Crystal & Space group & Theory & DOS within ~0.4 eV of EF [states/eV per atom] \\
\hline
MoTiSe2Te2 & No. 156 & HSE06 hybrid DFT & 0.235 \\